1. amorphous Si3N4 with 4.3×10¹⁴ cm⁻² NH2 and 4.3×10¹⁴ cm⁻² NH, reaction N-H* + WOCl4 → N-WOCl3* + HCl, lateral cell area 1.16 nm², under 10 Pa of gas: transition-state theory on rev-vdW-DF2//r2SCAN+rVV10 (remark: this method missed its lab check on sticking probabilities; includes a surface proton's move; its edge-sharing tetrahedra may be unusually reactive; one patch of a glass that a learned potential made; the saddle may be that of another motion; the slab has a lower form) Arrhenius activation energy referenced to the adsorbed state at 250 °C 1.25 eV, log10 of the first-order rate constant for reaction of the adsorbed species, in s⁻¹, at 250 °C 3.7
2. amorphous HfO2 with 6.7 OH/nm², reaction [C4H7O2]* + HfCp(NMe2)3 → NMe2* + [C4H7O2]Hf(C5H5)(NMe2)2* (HfCp(NMe2)3 = (cyclopentadienyl)tris(dimethylamido)hafnium) at a full inhibitor layer of butanoic acid (bound by nPrCOOH + OH* → C4H7O2* + H2O; 5.0 per nm²), lateral cell area 1.19 nm², under 10 Pa of gas: transition-state theory on rev-vdW-DF2//r2SCAN+rVV10 (remark: not checked against measurements; from a constrained structure, not a true saddle; one patch of a glass that a learned potential made; with estimated vibrations) Arrhenius activation energy referenced to the adsorbed state at 250 °C 4.27 eV, log10 of the first-order rate constant for reaction of the adsorbed species, in s⁻¹, at 250 °C -33.1, log10 of the reaction probability at 250 °C -47.1
3. amorphous SiO2 with 4.1 OH/nm², reaction O-H* + Ru(C6H6)(chd) → O-Ru(C6H6)(chd·H)* (Ru(C6H6)(chd) = (benzene)(1,3-cyclohexadiene)ruthenium) at a full inhibitor layer of acetic acid (bound by AcOH + OH* → C2H3O2* + H2O; 3.4 per nm²), less one molecule per cell,, lateral cell area 1.45 nm², under 10 Pa of gas: transition-state theory on HSE06-D3(BJ)//r2SCAN+rVV10 (remark: not checked against measurements; a spectator ligand has slipped on or left its metal; an unconfirmed saddle; one patch of a glass that a learned potential made; the slab has a lower form; with estimated vibrations) Arrhenius activation energy referenced to the adsorbed state at 250 °C 1.69 eV, log10 of the first-order rate constant for reaction of the adsorbed species, in s⁻¹, at 250 °C -3.8, base-10 logarithm of the reverse rate coefficient in s⁻¹ at 250 °C 9.0, log10 of the forward turnover frequency in s⁻¹ at 250 °C, neglecting the reverse reaction -10.9
4. clean Ru(0001) surface, reaction HfCp(NMe2)3 → C11H22HfN3* + H* (by C-H scission; HfCp(NMe2)3 = (cyclopentadienyl)tris(dimethylamido)hafnium) at a full inhibitor layer of acetic acid (bound by AcOH → C2H3O2* + ½ H2; 7.6 per nm²), less one molecule per cell,, lateral cell area 1.57 nm², under 10 Pa of gas: transition-state theory on rev-vdW-DF2//r2SCAN+rVV10 (remark: not checked against measurements; with estimated vibrations) Arrhenius activation energy referenced to the adsorbed state at 250 °C 1.34 eV, log10 of the first-order rate constant for reaction of the adsorbed species, in s⁻¹, at 250 °C -4.6, log10 of the reaction probability at 250 °C -19.6
5. clean Mo(110) surface, reaction Hf(NMe2)4 → C8H23HfN4* + H* (by C-H scission; Hf(NMe2)4 = tetrakis(dimethylamido)hafnium) at a full inhibitor layer of pyridine (bound by pyridine → C5H4N* + ½ H2; 4.6 per nm²), less one molecule per cell,, lateral cell area 1.54 nm², under 10 Pa of gas: transition-state theory on r2SCAN+rVV10 (remark: not checked against measurements; with estimated vibrations) Arrhenius activation energy referenced to the adsorbed state at 250 °C 0.77 eV, log10 of the forward prefactor in s⁻¹ at 250 °C, with the adsorbed state as the initial state 9.1, log10 of the first-order rate constant for reaction of the adsorbed species, in s⁻¹, at 250 °C 1.6, base-10 logarithm of the reverse rate coefficient in s⁻¹ at 250 °C 7.1, log10 of the reaction probability at 250 °C -11.6
6. clean W(110) surface, reaction Mo(NtBu)2(NMe2)2 → Mo(NtBu)2(NMe2)* + NMe2* (Mo(NtBu)2(NMe2)2 = bis(tert-butylimido)bis(dimethylamido)molybdenum) at a full inhibitor layer of ethanol (bound by EtOH → C2H5O* + ½ H2; 6.7 per nm²), less one molecule per cell,, lateral cell area 1.48 nm², under 10 Pa of gas: transition-state theory on optB88-vdW//r2SCAN+rVV10 (remark: not checked against measurements; its electronic state is in doubt; the reference layer relaxed to a lower form; with estimated vibrations) Arrhenius activation energy referenced to the adsorbed state at 250 °C 2.96 eV, log10 of the first-order rate constant for reaction of the adsorbed species, in s⁻¹, at 250 °C -19.3, log10 of the forward turnover frequency in s⁻¹ at 250 °C, neglecting the reverse reaction -25.8
7. clean Cu(111) surface, reaction Hf(NEtMe)4 → C12H31HfN4* + H* (by C-H scission; Hf(NEtMe)4 = tetrakis(ethylmethylamido)hafnium) at a full inhibitor layer of ethanol (bound by EtOH → C2H5O* + ½ H2; 4.7 per nm²), less one molecule per cell,, lateral cell area 1.48 nm², under 10 Pa of gas: transition-state theory on optB88-vdW//r2SCAN+rVV10 (remark: not checked against measurements; with estimated vibrations) Arrhenius activation energy referenced to the adsorbed state at 250 °C 1.20 eV, log10 of the first-order rate constant for reaction of the adsorbed species, in s⁻¹, at 250 °C 0.9, log10 of the reaction probability at 250 °C -8.8
8. amorphous Al2O3 with 7.2 OH/nm², reaction C6H5S* + H2 → PhSH + H* at a full inhibitor layer of benzenethiol (bound by PhSH + OH* → C6H5S* + H2O; 2.7 per nm²), lateral cell area 1.11 nm², under 10 Pa of gas: transition-state theory on optB88-vdW//r2SCAN+rVV10 (remark: r2SCAN+rVV10 missed its lab check on layers' densities and losses; a higher saddle may lie on the way; includes a surface proton's move; one patch of a glass that a learned potential made; other bonds change too; the reference surface relaxed to a lower form; the slab has a lower form) Arrhenius activation energy referenced to the adsorbed state at 250 °C 1.40 eV, log10 of the first-order rate constant for reaction of the adsorbed species, in s⁻¹, at 250 °C -2.4